Simulation summary

the study of a defect (r2SCAN+rVV10, against HSE06's band edges, with one trapped carrier's self-interaction removed) gives Li on Mg's site in MgZnSe2 (Pna21) a formation energy of the defect with the Fermi level at mid-gap, under growth conditions that favour it of 0.00 eV. the study of a defect (r2SCAN+rVV10, against HSE06's band edges) predicts that the H interstitial in Cd₄GeSe₆ (Cc) has a formation energy of the defect with the Fermi level at mid-gap, under growth conditions that favour it of 0.92 eV and a formation energy of interstitial H⁺ with the Fermi level at the valence band maximum of 0.09 eV. the study of a defect (r2SCAN, against HSE06's band edges, with one trapped carrier's self-interaction removed) predicts that P substituting for S in Al₂S₄Zn (P2₁) has a formation energy of the defect with the Fermi level at mid-gap, under growth conditions that favour it of 0.25 eV. the study of a defect (r2SCAN, against HSE06's band edges) predicts that interstitial H in CdPbAs4P10 (Pnma) has a formation energy of the defect with the Fermi level at mid-gap, under growth conditions that favour it of 1.31 eV and a formation energy of interstitial H⁺ with the Fermi level at the valence band maximum of 0.33 eV.